Calculated properties

NiRh2Se4(30-1) (space group C2/m, monoclinic)
functional: r2SCAN+rVV10
work function Φ: 5.30 eV

AgCdSb(100) (space group F-43m, cubic)
functional: r2SCAN+rVV10
work function Φ: 4.67 eV

YNi5B2 (space group Immm), (103) surface, no spin
functional: r2SCAN
work function Φ: 4.38 eV

C40 TaSi2 (space group P6422), (10-10) surface
functional: r2SCAN+rVV10
work function Φ: 4.09 eV
measured: TaSi2 (P6222): work function 4.71 eV (298 K)

YHfN2(10-14) (space group R-3m, rhombohedral)
functional: r2SCAN
work function Φ: 1.60 eV

Ti5Sn2(112) (space group C2/m, monoclinic)
functional: r2SCAN
work function Φ: 4.20 eV

ScNiCu (space group Cmcm), (011) surface, no spin
functional: r2SCAN
work function Φ: 3.65 eV

Pt8Zn(301) (space group I4/mmm, tetragonal)
functional: r2SCAN
work function Φ: 5.54 eV

beta1-trinickel silicide(211), no spin
functional: r2SCAN
work function Φ: 4.79 eV

YPt2Zn4(310) (space group P42/mnm, tetragonal)
functional: r2SCAN
work function Φ: 3.85 eV

Sc2HfS4(201) (space group Cmmm, orthorhombic)
functional: r2SCAN
work function Φ: 3.53 eV

Sr2IrO4 (space group I4/mmm), (110) surface
functional: r2SCAN
work function Φ: 4.37 eV